Calculated properties

1. amorphous InGaZnO4 of low density (5.53 g/cm³), Ga atom (bonded to 5 O; 3.25 Å from the defect) at interstitial H (charge -1; as H on metal; nearest metals Zn at 1.6 Å, Zn at 2.0 Å, Zn at 2.6 Å, Ga at 3.1 Å and Ga at 3.2 Å): r2SCAN (remark: such values missed their lab check; a learned potential made the glass; usually not the lowest form at this charge) quadrupole coupling C_Q of ⁷¹Ga -14.5 MHz, field-gradient asymmetry η 0.68
2. H diffusion into the Al-terminated Al₃Ti(110) surface, 1.4 × 10¹⁴ H atoms/cm², from the preferred adsorption site to the preferred site up to 2.15 Å below the surface: RPBE on rescaled rev-vdW-DF2 geometries (remark: not checked against measurements) overall barrier (without zero-point energy) 0.51 eV
3. methylated amorphous SiO2 (a model of SiOCH), with 2.8 Si-CH3 and 1.4 OH per nm², reaction O-H* + Hf(MeCp)2Me2 → O-Hf(MeCp)Me2* + MeCpH (Hf(MeCp)2Me2 = dimethylbis(methylcyclopentadienyl)hafnium), 1.45 nm² cell: ωB97M-V//r2SCAN+rVV10 (remark: not checked against measurements; one patch of a glass that a learned potential made; the slab may have a lower form) reaction energy (from the separated reactants to the adsorbed products) -1.02 eV, reaction energy (from the separated reactants to the separated products) -0.44 eV, desorption energy of the gaseous product 0.57 eV
4. one Xe atom on free-standing monolayer h-BN with a triangular nine-atom hole (six B and three N) whose 9 rim atoms each carry one H: rev-vdW-DF2 on r2SCAN+rVV10 geometries (remark: r2SCAN+rVV10 missed its lab check on the few such cases measured; partly strain, at r2SCAN+rVV10's lattice constant) energy relative to the free gas (at the transition state for passing through) 0.36 eV, barrier to pass through the sheet from its physisorption well 0.55 eV
5. interstitial hydrogen in amorphous indium gallium zinc oxide (In:Ga:Zn = 2:1:2): HSE06 (remark: a learned potential made the glass; not checked against measurements) standard deviation over sites of the lowest single-hop barrier (charge +1, the proton moves to another O) 0.27 eV
6. gas-phase dissociative ionization e⁻ + ZnMe(vinyl) → ZnMe⁺ + C2H3 + 2 e⁻: CCSD(T)//ωB97X-D3(BJ) (remark: not checked against measurements) thermochemical threshold energy at 0 K 10.84 eV
7. amorphous phase of Na₂Si₂O₅, reaction Na-O + H2O → Na-OH + H-O of one molecule with one Na-O bond, min. found across such bonds: rev-vdW-DF2 on r2SCAN+rVV10 geometries (remark: barely checked against measurements; a learned potential made the glass; probably about 0.2 eV too low, to judge by coupled cluster on molecules; the search is unsure in glasses with a metal; not counting bonds whose product is barely a minimum; includes a lasting rearrangement of the glass) transition-state energy (relative to the free gas and the empty glass) -0.54 eV
8. NH3 adsorbed on Si-terminated tetragonal MoSi2(112): r2SCAN+rVV10//rev-vdW-DF2 (remark: the same calculation in rev-vdW-DF2 missed its lab check on binding energies) harmonic free energy of adsorption at 10 Pa (200 °C) 0.06 eV, harmonic free energy of adsorption at 10 Pa (300 °C) 0.28 eV, harmonic free energy of adsorption at 10 Pa (400 °C) 0.50 eV
9. (0001) surface of β-Si₃N₄ bearing 6.0 NH₂ and 6.0 NH per square nanometer, band of the scissor of NH2 bonded to Si (one mode per cell) at the reacting site after the step N-H* + SiMe3Cl → N-SiMe3* + HCl, 1.5 nm² supercell: rev-vdW-DF2 (remark: such values missed their lab check in r2SCAN+rVV10; the product may have lower forms) harmonic wavenumber 1478 cm-1
10. substrate-free ZrO₂ film 8 cation layers thick, cut parallel to the (210) plane of the antipolar Pbca crystal, indices defined for lattice constants 10.1, 5.3, 5.1 Å, nothing adsorbed: r2SCAN+rVV10 (remark: not checked against measurements) surface energy (mean of both faces) 1.87 J/m², energy relative to the bulk monoclinic (P21/c) phase 561.8 meV per cation, energy of the crystal that it was cut from relative to the bulk monoclinic (P21/c) phase 21.0 meV per cation, magnitude of the difference between its faces' vacuum levels 0.00 eV
11. CoSi₂, densely packed, square-faceted A step on the (111) facet, unreconstructed fluorite lattice, single-height step modelled by a stepped (113) surface, terraces 5.4 Å across capped by a whole Si-Co-Si triple layer, third most favourable edge in PBEsol with chemical potentials halfway between their limits, 4-coordinate Co as the most undercoordinated atom, 1 Si atom missing per repeat compared with the bulk and terraces: PBEsol (remark: such dipoles came out smaller than the few measured ones) step dipole moment per period (positive if it lowers the work function) 0.599 D
12. one excess Zn atom in hydrogenated a-SiN at 20 at.% H, charge +1 e, most stable site in each amorphous cell, cell-averaged: r2SCAN (remark: the glass is a bond-switching model; the guest binds to a flaw of the glass in some cells) Bader charge of Zn 0.79 e, net spin moment 1 μB
13. hydroxylated monoclinic HfO2(-111), with 2.3 terminal OH, 2.3 bridging OH and 2.3 H2O per nm², band of the O-H stretch of hydrogen-bonded OH bonded to two Hf (3 modes per cell), 1.3 nm² cell: PBEsol (remark: not checked against measurements; rough, from few k-points) infrared intensity (per cell, summed over both in-plane directions) 2000 km/mol
14. bixbyite In₂O₃ in Ia3̄, #206, H interstitial adjacent to O-site N, charge +1, spin 1/2, about C1 symmetry, nucleus: In with 5 O at 2.09 to 2.20 Å and 1 N at 2.55 Å, 2.55 Å from the atom with the most spin: DD-PBE0 on HSE06 geometries (remark: this charge is never the stable one; the isotropic part lacks core polarization) isotropic ¹¹⁵In hyperfine coupling a -193 MHz, axial ¹¹⁵In hyperfine coupling b (A∥ = a + 2b) 11.6 MHz
15. clean Si(001)-2×1, reaction GeH4(g) → GeH3* + H* (dissociative adsorption; GeH3 goes to the Ge atom and H to the Si atom) at the two atoms of one dimer (bare Si and bare Ge), 2.36 nm² cell: HSE06-D3(BJ)//r2SCAN+rVV10 (remark: r2SCAN+rVV10 missed its lab check on barriers) activation barrier (from the adsorbed state) 0.53 eV, transition-state energy (relative to the separated reactants) -0.12 eV, reverse barrier 2.04 eV, overall barrier (largest rise from any state to a later one) 0.53 eV
16. SiCl4 adsorbed on bare Si(100), with buckled dimers (p(2×2)), coverage 0.85 per nm², intact: HSE06-D3//r2SCAN+rVV10 (remark: the same calculation in r2SCAN+rVV10 missed its lab check; at best metastable, as a reacted form is lower in r2SCAN+rVV10) adsorption energy (negative if bound) -0.62 eV